DFT results

With r²SCAN, we obtain for Rh₃Hf₂Sc₂ [R-3m, No. 166] a size of the Hf NMR quadrupolar coupling CQ of 1317 MHz and a highest-frequency Hf NQR line of 282 MHz.
With r²SCAN, we obtain for PdMg₂Ca [Cmcm, No. 63] a bulk modulus K of 46 GPa.
Calculations on AlCa₃Na₃As₄ [P6₃mc, No. 186] with r2SCAN+rVV10 yield a B/G ratio of 1.74, a vl of 4.83 km/s, a shear wave velocity of 2.76 km/s, an average sound velocity of 3.07 km/s, a Debye temperature (ΘD) of 313 K and a minimum phonon thermal conductivity of 0.68 W m-1 K-1.
Calculations on TlMoO₆P [Fddd, No. 70] with r²SCAN yield a mh* along b of 4.3 m_0, a mh* along a of 4.5 m_0 and an effective mass of holes in the c direction of 9.0 m_0.
With r2SCAN+rVV10, we obtain for Ga₂Fr₂SeS₃ [P1, No. 1] a hole mass 17° off the bc-plane normal of 2.0 m_0, a hole effective mass at 13° from [1−1−1] of 2.3 m_0 and a hole effective mass at 5° from [01−1] of 8.4 m_0.
With r²SCAN, we obtain for HfLi₂K₂Se₄ [C2/m, No. 12] an elastic stiffness constant C44 of 13.8 GPa, an elastic stiffness constant C55 of 18.0 GPa, an elastic stiffness constant C66 of 28.2 GPa, an elastic stiffness constant C15 of 2.0 GPa, an elastic stiffness constant C25 of 0.9 GPa and an elastic stiffness constant C35 of 2.5 GPa.
With r²SCAN, we obtain for PtNb₄Ti₄ [Fmmm, No. 69] a net spin moment of 0.00 μ_B/atom.
Calculations on ZnAg₂LiCl₆ [P1, No. 1] with r²SCAN yield a mean atoms-in-molecules (AIM) basin volume for Li of 3.9 Å^3, a mean atoms-in-molecules (AIM) basin volume for Ag of 18.4 Å^3, a mean atoms-in-molecules (AIM) basin volume for Zn of 12.4 Å^3 and a mean atoms-in-molecules (AIM) basin volume for Cl of 29.1 Å^3.
Calculations on PtNiO₃ [R-3, No. 148] with r2SCAN+U yield a B/G ratio of 2.57, a vl of 5.71 km/s, a shear wave velocity of 2.89 km/s, an average sound velocity of 3.24 km/s, a Debye temperature (ΘD) of 440 K and a minimum phonon thermal conductivity of 1.3 W m-1 K-1.
With r²SCAN, we obtain for YZr2Nb [P4/mmm] a formation energy per atom of 0.14 eV atom⁻¹.
With r²SCAN, we obtain for Y3Mg4S8 [C2/m] an absorption cross section per unit volume of a small sphere in water from 400 to 700 nm of 1.5 μm²/μm³ and an absorption cross section per unit volume of a small sphere in water from 700 to 1350 nm of 11 μm²/μm³.
With r²SCAN, we obtain for Nb2Cu3Zn [P63/mmc] (remark: metallic, and in good metals electrons carry most of the heat) a B/G ratio of 2.19, a vl of 5.63 km/s, a shear wave velocity of 3.00 km/s, an average sound velocity of 3.35 km/s, a Debye temperature (ΘD) of 415 K and a minimum phonon thermal conductivity of 1.1 W m-1 K-1.
With r2SCAN+rVV10, we obtain for HfNF [Pmmn, No. 59] an effective mass of electrons along the crystallographic b axis of 0.34 m_0, an electron mass parallel to the a-axis of 0.99 m_0 and a me*[001] of 38 m_0.
Calculations on PdSrSi [P2₁/c, No. 14] with r²SCAN yield an absorption cross section per unit volume of a small sphere in water from 400 to 700 nm of 24 μm²/μm³ and an absorption cross section per unit volume of a small sphere in water from 700 to 1350 nm of 6.0 μm²/μm³.
Calculations on CrErTeO₆ [P-31c, No. 163] with HSE06 (remark: 4f levels left out) yield a calculated min. direct gap of 4.67 eV and a calculated electronic band gap Eg with SOC included of 4.47 eV.
Calculations on NbTi₄Te₈ [C2/m, No. 12] with r2SCAN+rVV10 yield a Drude plasma energy ħΩ_p of 1.10 eV, a root-mean-square Fermi velocity of 1.88 ×10⁵ m/s, an interconnect figure of merit ρλ of 84.0 ×10⁻¹⁶ Ω m², a min. plasma freq. of 0.93 eV, a largest principal plasma frequency of 1.32 eV and a figure of merit ρλ along the optimal transport axis of 63.0 ×10⁻¹⁶ Ω m².
With r²SCAN, we obtain for Ca3Rh2As3 [Cmcm] an imaginary part of the interband dielectric function at 0.5 eV of 29, an imaginary part of the interband dielectric function at 0.75 eV of 19, an imaginary part of the interband dielectric function at 1 eV of 19, an imaginary part of the interband dielectric function at 1.25 eV of 14, an imaginary part of the interband dielectric function at 1.5 eV of 15 and an imaginary part of the interband dielectric function at 2 eV of 13.
With r²SCAN, we obtain for GaFeTi₂ [P4/mmm, No. 123] a titanium 3d occupation number per atom of 2.9, a centroid of the occupied Ti 3d PDOS (EF = 0) of -2.06 eV, an iron 3d occupation number per atom of 6.8, a centroid of the occupied Fe 3d PDOS (EF = 0) of -2.30 eV, a gallium 4s occupation number per atom of 1.2 and a centroid of the occupied Ga 4s PDOS (EF = 0) of -7.12 eV.
With r²SCAN, we obtain for Ir₂ZrMg₂ [Cmmm, No. 65] (remark: elastically unstable) a ρ of 9.35 g/cm3.
Calculations on RhAgBaCl₆ [P312, No. 149] with r2SCAN+rVV10 yield a mean atomic volume of 27.2 Å^3/atom.
With r²SCAN, we obtain for CsKPbO3 [C2/c] a cesium 5p occupation number per atom of 5.9, a normalized first moment of the occupied Cs 5p projected density of states about the VBM of -7.12 eV, a potassium 3p occupation number per atom of 6.0, a normalized first moment of the occupied K 3p projected density of states about the VBM of -11.87 eV, a lead 6s occupation number per atom of 1.0 and a normalized first moment of the occupied Pb 6s projected density of states about the VBM of -6.27 eV.
Calculations on CsAcSe2 [R-3m] with r2SCAN+rVV10 yield a principal EFG component Vzz at the Se site of 0.20 ×10²¹ V/m² and an EFG asymmetry parameter η at the Se site of 0.00.
With HSE06, we obtain for TaKB₂O₆ [Pmn2₁, No. 31] a calculated min. direct gap of 5.58 eV, a calculated electronic band gap Eg with SOC included of 5.24 eV and a calculated Eg^dir (with SOC) of 5.52 eV.
With r²SCAN, we obtain for Ir2Zn5 [C2/c] a Re εr at 633 nm wavelength of -1.2 and an ε″(633 nm) of 19.
Calculations on Au₆MnMg₃ [P2₁/m, No. 11] with r²SCAN yield a magnitude of the Mn spin magnetic moment with spin-orbit coupling of 4.19 Bohr magnetons.
Calculations on NpAcLi₂F₈ [I-4, No. 82] with r2SCAN+U yield a μ_0M_s of 0.28 T.
Calculations on C₁₄H₁₁N₂NdO₁₁ [P-1, No. 2] with r2SCAN+rVV10 yield an average N Bader charge of -1.32 e, an average H Bader charge of 0.45 e, an average Nd Bader charge of 2.33 e, an average C Bader charge of 0.66 e and an average O Bader charge of -1.27 e.
Calculations on AuNi₂Ca₂ [Immm, No. 71] with r²SCAN yield an unscreened free-electron (Drude) plasma energy of 3.86 eV, a minimum Drude plasma frequency over polarization directions of 3.48 eV, an energy of the lowest-lying plasmon of 8.95 eV, a plasmonic quality factor −ε1/ε2 at 633 nm of 0.03, an αs (opaque sample) of 44 % and a daylight transmission at 10 nm thickness of 30 %.
Calculations on PdPbNaO₄ [C2/c, No. 15] with r²SCAN yield a magnitude of the Pd spin magnetic moment with spin-orbit coupling of 0.52 Bohr magnetons.
Calculations on ordered Sr₀.₇₅Ca₀.₂₅Mg₂ [R3m, No. 160] with r²SCAN yield a Drude plasma energy ħΩ_p of 4.20 eV, a root-mean-square Fermi velocity of 5.07 ×10⁵ m/s, an interconnect figure of merit ρλ of 16.0 ×10⁻¹⁶ Ω m², a min. plasma freq. of 4.18 eV, a largest principal plasma frequency of 4.23 eV and a figure of merit ρλ along the optimal transport axis of 15.9 ×10⁻¹⁶ Ω m².
With r²SCAN, we obtain for SnCuTm [P6₃/mmc, No. 194] a Drude plasma energy ħΩ_p of 3.40 eV, a root-mean-square Fermi velocity of 5.73 ×10⁵ m/s, an interconnect figure of merit ρλ of 26.2 ×10⁻¹⁶ Ω m², a min. plasma freq. of 2.39 eV, a largest principal plasma frequency of 3.80 eV and a figure of merit ρλ along the optimal transport axis of 22.2 ×10⁻¹⁶ Ω m².
With r²SCAN, we obtain for Rb2YNp3O12 [C2/m] a mean atomic volume of 18.9 Å^3/atom.